{"compound": "In₄Bi", "space_group": "P3̄m1", "method": "r2SCAN", "cell volume per atom [Å³ per atom]": 27.9}
{"compound": "WCo", "space_group": "Pmma", "method": "PET-OMat-S (machine-learned potential)", "cell volume per atom [Å³ per atom]": 13.2}
{"compound": "FeCo₅Al₄", "space_group": "P4/mmm", "system": "at 5 GPa", "method": "PBEsol+DMFT", "calculated bandgap [eV]": 0.00}
{"compound": "WCo₄Pt", "space_group": "F4̄3m", "method": "TM", "calculated bandgap [eV]": 0.00}
{"compound": "SbNO₂F₆", "space_group": "Cmmm", "method": "r²SCAN+D3(BJ)", "median optical transition energy [eV]": 11.85}
{"compound": "Co₃PtAl₂", "space_group": "Cm", "method": "HISS", "net spin moment [Bohr magnetons per atom]": 0.94}
{"compound": "Rh₂CoIn", "space_group": "I4/mmm", "method": "r2SCAN", "remark": "doubtful: the cell isn't fully relaxed", "cell volume per atom [Å³ per atom]": 14.7}
{"compound": "ordered Sc₀.₂₅Ga₀.₅Al₀.₂₅N", "space_group": "Pm", "system": "+4.5% [100]/[010] shear strain", "method": "r²SCAN0", "calculated bandgap [eV]": 4.92}